Simulation summary

Formula & Space group & Functional & Result \\
\hline
rhombohedral Zr7MnCo12ZnInSn6 & #160 & r²SCAN & density 8.26 g/cm3; energy relative to competing phases 85 meV/atom; cohesive energy per atom 4.71 eV per atom; electronic density of states at the Fermi level N(EF) 0.32 per eV per atom \\
IOCl & R-3 & HSE06+D3 & volume per atom 25.5 Å³ per atom \\